First-principles data

| compound | space group | system | method | remark | surface formation energy [J/m^2] | observed |
|---|---|---|---|---|---|---|
| monoclinic NaBiO2 | C2/c, #15 | (001) surface, slab thickness = 7.2 Å | revPBE | doubtful: it includes the strain energy of another functional's geometry | 0.3 | - |
| wurtzite HgTe | - | (10-10) surface, slab thickness = 16.0 Å | DFT-PBEsol | - | 0.2 | - |
| tetragonal HfVGe | I4/mmm, #139 | (001) surface, slab thickness = 14.4 Å | DFT-PBE | - | 1.9 | - |
| rhombohedral RbAsF6 | R-3, #148 | (11-20) surface, slab thickness = 11.4 Å | PET-OMAD-S (machine-learned potential) | - | 0.1 | - |
| rhombohedral In2S3 | R-3c, #167 | (0001) surface, slab thickness = 8.9 Å | DFT (LDA) | doubtful: it includes the strain energy of another functional's geometry | 0.2 | - |
| MnFeNi | Pmmm | (110) surface, 6.0 Å film | MACE-MPA-0 (machine-learned potential) | - | 2.1 | - |
| rock-salt LiBr | Fm-3m | (001) surface, 13.5 Å film | PET-OMat-S (machine-learned potential) | - | 0.1 | - |
| monoclinic Ga2Al3As5 | Cm, #8 | (11-20) surface, slab thickness = 8.0 Å | SCAN | doubtful: it includes the strain energy of another functional's geometry | 0.8 | - |
| baddeleyite TiO2 | - | (001) surface, slab thickness = 7.4 Å | DFT (r2SCAN) | doubtful: it includes the strain energy of another functional's geometry | 0.9 | TiO2 (rutile, P42/mnm): mean surface energy 2.2 J/m² (anhydrous surface) |
| monoclinic Ge5S2Te3 | Cm, #8 | (010) surface, slab thickness = 4.0 Å | DFT-PBEsol | - | 0.2 | - |
| α-Ti2O3 | - | (0001) surface, slab thickness = 9.3 Å | DFT-PBE | - | 1.5 | - |
| tetragonal Li2LuCl5 | I4/m, #87 | (100) surface, slab thickness = 12.1 Å | DFT (LDA) | - | 0.5 | - |